DFT results

| Crystal | Space group | Case | Functional | Remark | Result |
|---|---|---|---|---|---|
| bare β-Si3N4 (0001) surface | - | C atom (bonded to H and 2 C) of intact adsorbed Pt(MeCp)Me3, θ = 0.67 nm⁻² | PBEsol ΔSCF on r2SCAN+rVV10 geometries | not checked against measurements; the surface is metastable, as it has a lower form; partly dissociated, with a bond stretched by over 18%; at best metastable, as a reacted form is lower | core-level C 1s binding-energy shift (relative to C bonded to H, 2 C and Pt in gaseous Pt(MeCp)Me3, 1.43, 1.43 and 2.33 Å from its heavy neighbours) -0.04 eV |
| dmpd adsorbed on Ru(10-15) precovered with 13.3 O per nm² | - | 1.35 nm² cell, dmpd: 2,4-dimethylpentadienyl | r2SCAN+rVV10//rev-vdW-DF2 | the same calculation in rev-vdW-DF2 missed its lab check on clean surfaces; the layer rearranges into a higher form than its reference, and a lower one may exist; the search may have missed a lower arrangement of the layer | formation energy (against CH4(g) and H2(g)) 6.58 eV; change in adsorption energy from the clean surface (positive if weaker) 3.04 eV |
| amorphous In-Ga-Zn oxide (In:Ga:Zn = 10:1:1) | - | O atom (bonded to 3 In; 3.83 Å from the defect) at interstitial H (charge -1; as a hydroxyl; nearest metals Ga at 2.7 Å, Zn at 2.7 Å, In at 2.8 Å, In at 3.0 Å and In at 3.2 Å) | DFT (r2SCAN) | such values missed their lab check; a learned potential made the glass; it may ionize in a larger cell; metals trap two of the electrons, and in HSE06 such forms are almost never as stable as charge +1; includes a lasting rearrangement of the glass; the sign means little, as η is near 1 | quadrupole coupling C_Q of ¹⁷O -4.80 MHz; field-gradient asymmetry η 0.98 |
| hexagonal La2O3 | P-3m1 | Y on La's site next to Y on La's site, charge -1, spin 1/2, about C1 symmetry, nucleus: Y with 7 O at 2.23 to 2.78 Å, part of the defect, 7.2 Å from the atom with the most spin | DD-PBE0 on HSE06 geometries | the defect's images may have set the spin's place; the isotropic part lacks core polarization | isotropic ⁸⁹Y hyperfine coupling a 0.13 MHz; axial ⁸⁹Y hyperfine coupling b (A∥ = a + 2b) 0.02 MHz |